First-principles data

Crystal & Space group & Functional & E_form [eV per atom] \\
\hline
Bi2Ge2S5 & No. 11 & r²SCAN+rVV10 & -0.33 \\
GeSb2Se7 & No. 2 & r²SCAN+rVV10 & -0.19 \\
Au5SbS4 & No. 2 & r²SCAN+rVV10 & -0.06 \\
FeThN2 & No. 123 & r2SCAN meta-GGA & -1.16 \\